Calculated properties

Within transition-state theory on r²SCAN+rVV10 (no better than guessing on published processes), the initial uptake of (cyclopentadienyl)tris(dimethylamido)hafnium after the inhibitor acetylacetone (enol) (100 Pa; a layer with a one-molecule gap in each cell wherever it stays) on bare ruthenium(0001) versus amorphous HfO<sub>2</sub>, OH coverage 6.7 nm⁻² (precursor at 10 Pa) (remark: this method missed its lab check on sticking probabilities; first steps on ideal surfaces, not a film's selectivity; one patch of a glass that a learned potential made; this approach missed its lab check on selectivity; uptake on HfO2 is rough) is found to have an orders of magnitude by which uptake on Ru(0001) is faster than on HfO<sub>2</sub> at 150 °C of 18.8, an orders of magnitude by which uptake on Ru(0001) is faster than on HfO<sub>2</sub> at 250 °C of 15.7 and an orders of magnitude by which uptake on Ru(0001) is faster than on HfO<sub>2</sub> at 350 °C of 12.9.